DFT results

MEAM (force field) gives CoNi4 (space group I4/m) a volume of 11.0 Å^3/atom.